Computed values

| crystal | symmetry | case | theory | remark | ideal shear strength (first peak of the true stress) [GPa] | ratio of the ideal strength to the shear modulus |
|---|---|---|---|---|---|---|
| CoSi2 | Fm-3m | fluorite-type structure, in shear on (110) along [1-10], other stresses relaxed | DFT (r2SCAN) | this method missed its lab check; in r2SCAN an instability sets in before the peak | 29.0 | 0.560 |